crystal & space group & theory & bulk modulus B0 [GPa] \\
\hline
Ba6Ni3Sc2IrO18 & R-3m & r2SCAN+U & 135 \\
Cr4SeS5 & P1 & r2SCAN+rVV10 & 75 \\